Simulation summary

At the PET-OMat-S (machine-learned potential) level, CdZnTe2 (R3m, #160) (-3% biaxial strain parallel to (0001), zero out-of-plane strain) shows a lowest optical-branch frequency at the BZ center (negative for an imaginary mode) of 30.30 cm⁻¹. According to DFT (r2SCAN), RbZnInCl6 (P312, #149) has a lowest optical-branch frequency at the BZ center (negative for an imaginary mode) of 59.87 cm⁻¹. At the PET-OMat-S (machine-learned potential) level, V3HfCN3 (P4/mmm, #123) shows a lowest optical-branch frequency at the BZ center (negative for an imaginary mode) of -195.0 cm⁻¹. At the DFT-PBEsol level, CdHgSSe (P3m1, #156) ((0001) in-plane biaxial strain of -2.4%) shows a lowest optical-branch frequency at the BZ center (negative for an imaginary mode) of 26.30 cm⁻¹.